Computed values

When hexagonal MnCoGe is calculated with HSE06 hybrid DFT (remark: without LO-TO splitting), the top optical phonon is 269 cm-1.